Calculated properties

Calculations on tetragonal Cu3Ge (copper germanide) (I4/mmm, tetragonal) with mBEEF (remark: doubtful: it includes the strain energy of another functional's geometry) yield a ΔHf of 0.0 eV/atom. Calculations on tetragonal Bi1 Ti1 (P4/nmm, tetragonal) with DFT-r2SCAN (remark: doubtful: it includes the strain energy of another functional's geometry) yield a ΔHf of -0.2 eV/atom. Calculations on Fe6Ga (R-3m) with DFT-r2SCAN yield a ΔHf of -0.1 eV/atom. With DFT (LDA), we obtain for Y2In4O9 (Cm) (remark: doubtful: it includes the strain energy of another functional's geometry) a ΔHf of -2.6 eV/atom. With DFT-r2SCAN, we obtain for orthorhombic Mo2 Nb1 Pt1 (Ama2, orthorhombic) a ΔHf of -0.2 eV/atom. With DFT-PBEsol, we obtain for tetragonal Co1 Ni2 Pt1 (I4/mmm, tetragonal) a ΔHf of 0.0 eV/atom. With MS1, we obtain for a sheet of monoclinic Hf1 S2 Se2 Zr1 (P21/m, monoclinic) (number of layers: 1) (remark: doubtful: it includes the strain energy of another functional's geometry) a ΔHf of -1.5 eV/atom. With r²SCAN+D3(BJ), we obtain for hexagonal Ag1 Al3 Ge2 Sc3 (P-62m, hexagonal) a ΔHf of -0.6 eV/atom. Calculations on hexagonal Ag2 Ga3 Rh1 Y3 (P-62m, hexagonal) with DFT-PBEsol yield a ΔHf of -0.6 eV/atom. Calculations on tetragonal Ge1 Nb1 Ti1 (I4/mmm, tetragonal) with PET-OMAD-S (machine-learned potential) yield a ΔHf of -0.6 eV/atom. Calculations on tetragonal Ga2 Mg1 Te4 (I-42m, tetragonal) with MACE-MPA-0 (machine-learned potential) yield a ΔHf of -0.5 eV/atom. Calculations on orthorhombic Mg2 Ni1 O4 (Cmmm, orthorhombic) with DFT-PBEsol yield a ΔHf of -2.0 eV/atom. With DFT (LDA), we obtain for orthorhombic Ge3 Zr1 (Cmcm, orthorhombic) (remark: doubtful: it includes the strain energy of another functional's geometry) a ΔHf of -0.4 eV/atom. Calculations on tetragonal Ge2 Mo1 Zr2 (P4/mbm, tetragonal) with LAK (remark: doubtful: it includes the strain energy of another functional's geometry) yield a ΔHf of -0.7 eV/atom. With r²SCAN+rVV10, we obtain for a sheet of SnBiSbTe4 (P2/m) (1 layer) a ΔHf of -0.2 eV/atom. Calculations on tetragonal Ba5 Ga1 Mg4 (P4/mmm, tetragonal) with PET-OMAD-S (machine-learned potential) yield a ΔHf of -0.1 eV/atom.